DFT results

| crystal | system | functional | remark | result |
|---|---|---|---|---|
| an isolated pair of neutral Si and Ir atoms | lowest electronic state found, relative to the separate atoms | scalar-relativistic Hartree-Fock | not checked against measurements; lacks spin-orbit coupling, which matters here | interaction energy (0.9 Å apart) 192.4 eV; interaction energy (1 Å apart) 121.1 eV; interaction energy (1.1 Å apart) 75.39 eV; interaction energy (1.2 Å apart) 47.03 eV; interaction energy (1.3 Å apart) 29.05 eV; interaction energy (1.4 Å apart) 17.53 eV |
| an isolated pair of neutral V and Kr atoms | lowest electronic state found, relative to the separate atoms | scalar-relativistic r2SCAN | not checked against measurements; r2SCAN's free V atom has a configuration that isn't the lowest in CCSD(T) | interaction energy (1.5 Å apart) 17.68 eV; interaction energy (1.6 Å apart) 11.97 eV; interaction energy (1.8 Å apart) 5.349 eV; interaction energy (2 Å apart) 2.294 eV; interaction energy (2.2 Å apart) 0.934 eV; interaction energy (2.4 Å apart) 0.356 eV |
| an isolated pair of neutral Zn and Sn atoms | lowest electronic state found, relative to the separate atoms | scalar-relativistic MP2 | not checked against measurements | interaction energy (2.4 Å apart) -0.330 eV |
| Cd–Te pair (neutral atoms, isolated) | lowest electronic state found, relative to the separate atoms | scalar-relativistic r2SCAN | not checked against measurements | interaction energy (2.4 Å apart) -0.664 eV; interaction energy (2.6 Å apart) -0.740 eV |